DFT results

## Hf2Au (I4/mmm, tetragonal)
DFT-r2SCAN results
net spin moment: 0.0 μB per atom

## Si: silicon with 2 Sn added and 3 Si removed, structure fca188
Our DFT code (PBEsol) results
energy change from the start: -0.12 eV

## CaZnF4 (I41/a)
DFT-PBEsol results
E_form: -3.1 eV atom⁻¹

## La4NiN (Cmc2_1, orthorhombic)
DFT-r2SCAN results
density: 6.45 g/cm³
E_hull (compound itself excluded from the hull): 68 meV/atom
cohesive energy: 4.76 eV atom⁻¹
density of states at the Fermi level: 0.76 per eV per atom

## HfTiNi2P2 (Pmn2_1, orthorhombic)
DFT-r2SCAN results
net spin moment: 0.0 μB per atom

## PaBO4 (I4_1/amd, tetragonal)
DFT-r2SCAN results
cell volume per atom: 11 Å3/atom

## Ga-doped SiGe (25% Ge, [Ga] = 10^19.5 cm⁻³) grown at 900 °C
Our DFT code (r2SCAN) results
log10 of the p-type carrier density in 1/cm³: 19.50
acceptor ionisation energy: 0.0320 eV
supersaturation expressed as a chemical potential difference: -0.402 eV

## TlSbF6 (thallium hexafluoroantimonate) (R-3, rhombohedral)
r2SCAN+rVV10 results
cell volume per atom: 15 Å3/atom

## rock salt radium selenide
r2SCAN+rVV10 results
E_form: -2.3 eV atom⁻¹

## CaLu4Pt2Sn (I4/mcm, tetragonal)
a learned potential, which relaxed it where DFT didn't results
volume after relaxation with a machine-learning potential only: 23.94 Å3/atom
ΔEf (MLIP-only relaxation): -0.888 eV atom⁻¹
energy above hull after MLIP-only relaxation: 84 meV/atom

## Sn2SeS (P2_1/m, monoclinic)
rev-vdW-DF2 results
sliding energy barrier: 5.09 meV/Å^2
energy barrier for interlayer sliding at the more resistant gap if two exist: 9.39 meV/Å^2

## Lu3Mg2Sb3O14 (R-3m, rhombohedral)
DFT-r2SCAN results
cell volume per atom: 12 Å3/atom

## LiTm2AsS2 (P63/mmc)
DFT-r2SCAN results
cell volume per atom: 21 Å3/atom

## RaBaPd2P2 (P2_1, monoclinic)
DFT-r2SCAN results
density: 7.19 g/cm³
E_hull (compound itself excluded from the hull): 14 meV/atom
cohesive energy: 4.12 eV atom⁻¹
density of states at the Fermi level: 0.31 per eV per atom

## WSe2 with 10^19 niobium dopant atoms per cubic centimetre, synthesized at 1100 °C with the anion share set to 0.55
VASP (PBEsol with hybrid band edges) results
log10 of the p-type carrier density in 1/cm³: 18.17
log10 of the solid solubility limit in atoms/cm³: 20.86
supersaturation expressed as a chemical potential difference: -1.08 eV

## (0001)-oriented BaBe3O4 surface (P-62c, hexagonal), another cut of the same face
r2SCAN+rVV10 results
E_surf: 1.3 J m-2